First-principles data

[HSE06-D3(BJ)//r2SCAN+rVV10] fluorinated monoclinic ZrO2(-111), with 18.0 F per nm², etch step *ZrF5 + HF(g) → *ZrF5-F + H (on 1 O) (HF splitting its H-F bond), simulation box with 1.33 nm² in-plane area (remark: not checked against measurements; other bonds change too; the surface is metastable, as it has a lower form): energy of the same dissociation (from the separated reactants to its lowest product found, which may be bonded otherwise than in the equation) = 0.32 eV
[ωB97M-V//r2SCAN+rVV10] amorphous InGaZnO4 with 6.9 OH per nm², etch step HF(g) → F (on 1 In) + H (on 1 O) (HF splitting its H-F bond, starting over Zn and O), 1.16 nm² cell (remark: not checked against measurements; one patch of a glass that a learned potential made; other bonds change too; the surface is metastable, as it has a lower form): energy of the lowest-lying product found for the same dissociation relative to the separated reactants (connectivity may differ from that written) = -0.92 eV
[r2SCAN+rVV10] amorphous HfO2 with 6.7 OH per nm², etch step HF(g) → F (on 1 Hf) + H (on 1 O) (HF splitting its H-F bond, starting over Hf and O), 1.19 nm² cell (remark: not checked against measurements; one patch of a glass that a learned potential made; other bonds change too): energy of the lowest-lying product found for the same dissociation relative to the separated reactants (connectivity may differ from that written) = -1.18 eV
[RPBE//r2SCAN+rVV10] fluorinated rutile SnO2(110) surface with 4.7 terminal and 4.7 bridging F atoms per nm², etch step *SnF + HCl(g) → *SnF-Cl + H (on 1 F) (HCl splitting its H-Cl bond), periodic surface cell, 1.29 nm² in area (remark: not checked against measurements; other bonds change too; sensitive to the slab's thickness): energy of the lowest-lying product found for the same dissociation relative to the separated reactants (connectivity may differ from that written) = 2.00 eV